## Fe3Ga2SiGe3 [Cmcm]
HSE06 results
remark: doubtful: it includes the strain energy of another functional's geometry
ΔH$_{mix}$ relative to Fe$_3$Ga$_2$Si$_4$ (Cmcm) and Fe$_3$Ga$_2$Ge$_4$ (Cmcm): 157.3 meV/atom